atomic F adsorbed on Mo(110), with half a layer of O in threefold hollows (2×1), 0.89/nm² coverage / vdW-DF2 / closest bonding distance of adsorbate F to surface Mo: 2.16 Å
the reaction CH3CO* → CH3C* + O* on Al/Rh-terminated RhAl(110) / optB88-vdW//rev-vdW-DF2 (remark: not checked against measurements) / ΔrE for separately adsorbed species: 0.06 eV
wurtzite MgSe, 180° domain wall, (21-30) wall plane, IDB*, kink density 1 per 2.5 cells, wall displacement via kink migration, εxx = εyy = +3% with z along the polar axis / PBEsol (remark: not checked against measurements) / wall energy: 60.7 mJ/m² / energy barrier for domain-wall motion by one step, per unit area: 37.4 mJ/m² / domain-to-domain polarization change, ΔP: 87.7 μC/cm2
monoclinic (P21/c) HfO2 with Ni on 3.12% of the cation sites and compensating vacancies on 1.56% of the O sites, stress-free, one quasi-random Hf31NiO63 cell / r2SCAN+rVV10 (remark: not checked against measurements) / minimum pseudocubic lattice parameter: 5.093 Å / middle pseudocubic lattice parameter: 5.170 Å / long-axis lattice parameter of the pseudocubic cell: 5.266 Å
a vacancy of Zr in free-standing monolayer ZrNCl (β) / HSE06 (remark: not checked against measurements) / neutral-defect formation energy with μ_Zr from hcp Zr: 10.58 eV
IrO3 on the (111) surface of iridium / r2SCAN+rVV10//rev-vdW-DF2 (remark: the same calculation in rev-vdW-DF2 missed its lab check) / surface binding energy of the adsorbate, Eb (negative if bound): -3.60 eV / E_form (ref. Ir(s), H2O(g), H2(g)): 3.62 eV
gaseous CrCp2, name: bis(cyclopentadienyl)chromium / binary-encounter-Bethe (BEB) theory on Hartree-Fock orbitals with an ωB97M-V threshold (remark: not checked against measurements; Hartree-Fock's electronic state may differ from DFT's) / ionization rate constant Kiz for Maxwellian electrons at Te = 2 eV: 1.5e-15 m³/s / ionization rate constant Kiz for Maxwellian electrons at Te = 3 eV: 7.8e-15 m³/s / ionization rate constant Kiz for Maxwellian electrons at Te = 5 eV: 4e-14 m³/s / ionization rate constant Kiz for Maxwellian electrons at Te = 10 eV: 1.8e-13 m³/s
β-silicon nitride (P6_3/m), Mg_Si–O_N, charge 0, spin 1/2, on the N site with 3 Si at a mean 1.74 Å, about C1 symmetry, nucleus: Si with 4 N at 1.73 to 1.74 Å, 3.34 Å from the atom with the most spin / r2SCAN on HSE06 geometries (remark: the isotropic part lacks core polarization) / ²⁹Si isotropic hyperfine coupling constant: 4.77 MHz / anisotropic ²⁹Si hyperfine constant b (A∥ = a + 2b): -0.49 MHz